Task: estimate the WC result for Sn4CaSr in P2/m, No. 10.
Answer: G_Hill 18.20 GPa, Hill Young's modulus E_H 47.22 GPa, polycrystalline Poisson's ratio ν (Hill average) 0.297, aggregate compressional wave velocity V_P 3.430 km s⁻¹, polycrystalline transverse sound velocity 1.842 km s⁻¹ and Debye temperature from elastic constants 194.7 K

Q: What does DFT-PBEsol give for K4HClBr2 in P2/m?
A: The G_Hill is 8.63 GPa, the Hill Young's modulus E_H is 21.83 GPa, the polycrystalline Poisson's ratio ν (Hill average) is 0.265, the aggregate compressional wave velocity V_P is 3.390 km s⁻¹ and the polycrystalline transverse sound velocity is 1.918 km s⁻¹.